First-principles data

At the PBE level, tetragonal TaRuCoPt intermetallic [P4mm] shows a mean ρ0 × λ over crystal directions of 9.649 10⁻¹⁶ Ω m² and a ρ0λ within the basal plane of 8.860 10⁻¹⁶ Ω m².